Formula	Space group	Theory	Result
manganese niobium sulfide (Mn2NbS6)	C2/m, #12	r²SCAN+U+rVV10	enthalpy of formation -0.77 eV per atom
Sc2InTe	P63/mmc	r2SCAN meta-GGA	net spin moment 0.00 μB/atom